DFT results

| crystal | symmetry | system | method | remark | result |
|---|---|---|---|---|---|
| trigonal HfMo<sub>2</sub>O<sub>8</sub> | P-31c | niobium incorporated on the hafnium sublattice, 4f site at (1/3, 2/3, 0.03) | r2SCAN+rVV10 with HSE06 band edges | - | ZPL energy for hole capture by the 0 charge state 3.54 eV; Franck–Condon relaxation energy on hole trapping by the 0 charge state 0.40 eV; average vibrational quantum for hole capture by a center of charge 0 108 meV; lower limit of the Huang-Rhys parameter for hole capture at q = 0 3.7; classical hole capture barrier (q = 0) 6.14 eV; peak emission energy E<sub>em</sub> for hole capture at charge 0 (if radiative) 3.14 eV |
| monoclinic Ba<sub>2</sub>MgSi<sub>2</sub>O<sub>7</sub> | - | silicon-on-magnesium antisite | r2SCAN with HSE06 band edges | - | ZPL energy for hole capture by the 0 charge state 4.46 eV; Franck–Condon relaxation energy on hole trapping by the 0 charge state 1.80 eV; average vibrational quantum for hole capture by a center of charge 0 64 meV; lower limit of the Huang-Rhys parameter for hole capture at q = 0 28.2; classical hole capture barrier (q = 0) 0.98 eV; peak emission energy E<sub>em</sub> for hole capture at charge 0 (if radiative) 2.65 eV |
| BeGeP<sub>2</sub> | I-42d | germanium-on-phosphorus antisite | r2SCAN with HSE06 band edges | - | ZPL (e⁻ capture at q = 0) 0.96 eV; Franck–Condon relaxation energy on electron trapping by the 0 charge state 0.23 eV; mean energy of the phonons coupled to electron capture by a center of charge 0 54 meV; lower bound on the electron–phonon coupling strength (Huang–Rhys S) for electron capture at defect charge 0 4.3; classical nonradiative multiphonon (NMP) barrier for electron capture in charge state 0 0.60 eV; PL peak position for radiative electron capture by the 0 charge state 0.74 eV |
| BiTaO4 | Pnna | interstitial Ta | r2SCAN with HSE06 band edges | further charges may be stable | ZPL energy for hole capture by the +1 charge state 2.80 eV; Franck–Condon relaxation energy on hole trapping by the +1 charge state 0.56 eV; average vibrational quantum for hole capture by a center of charge +1 58 meV; classical hole capture barrier (q = +1) 2.24 eV; peak emission energy E<sub>em</sub> for hole capture at charge +1 (if radiative) 2.24 eV; emission linewidth at 300 K for hole capture by the +1 charge state 0.47 eV |